First-principles data

hexagonal Sc-Fe-Cu compound Sc2Fe3Cu(10-10) slab [P63/mmc, No. 194], 4.2 Å film
functional: r2SCAN meta-GGA
electronic density of states near the Fermi level (within about 0.2 eV): 0.839 states/eV per atom
spin polarisation in the vicinity of the Fermi level: -44.29 %
max. atomic spin moment m_s: 2.829 Bohr magnetons

RuNi6Cu [P4/mmm], neutral Cu-on-Ru antisite, 32-atom cell, from the pure elements
functional: vdW-DF2
remark: doubtful: it includes the strain energy of another functional's geometry
ΔE_f: -0.67 eV

La2Ni3Si2 [C2/m], (100) surface, 9.5 Å film
functional: HSE06 hybrid DFT
remark: doubtful: it includes the strain energy of another functional's geometry
surface energy per unit area: 1.16 J/m2

trigonal Mn-Co-Fe compound MnCo2Fe3 [P-3m1, No. 164]
functional: DFT (PBEsol)
E_f: 0.06 eV atom⁻¹

tetragonal NaAlSe2 (sodium aluminum selenide) [I-42d, No. 122], (110) face, 9.4 Å film
functional: HSE06 hybrid DFT
electron affinity χ: 2.58 eV

orthorhombic In3AlSbAs3 [Amm2, No. 38]
functional: DFT (PBEsol)
E_f: -0.18 eV atom⁻¹

hexagonal Hf4BiAsP2 [P-6m2, No. 187], substitutional tantalum on the hafnium site (3-fold site), 1 in 16
functional: r2SCAN meta-GGA
electronic density of states near the Fermi level (within about 0.4 eV): 0.246 states/eV per atom

Nb2RhAu2 [Immm], (010) surface, 8.0 Å film
functional: HSE06 hybrid DFT
work function: 4.51 eV

ZrMoO4 [I41/amd]
functional: DFT (PBEsol)
elastic-constant Debye temperature T_D: 666.1 K

monoclinic Y-Cu-Ga compound Y2Cu2Ga [C2/c, No. 15]
functional: MACE-MPA-0 (machine-learned potential)
lowest zone-center optical phonon frequency (negative if imaginary): 70.52 cm⁻¹

tetragonal Ir-Pt-Ni-Al compound Ir2PtNiAl4 [P4mm, No. 99]
functional: r2SCAN meta-GGA
E_f: -0.93 eV atom⁻¹

orthorhombic In2Ga3AsSb4 [Imm2, No. 44], neutral antisite gallium on the indium sublattice (next to 2 As and 2 Sb), 30-atom cell
functional: HSE06 hybrid DFT
computed widest band gap in the vicinity of the Fermi level: 0.260 eV
computed highest occupied to lowest unoccupied eigenvalue gap: 0.260 eV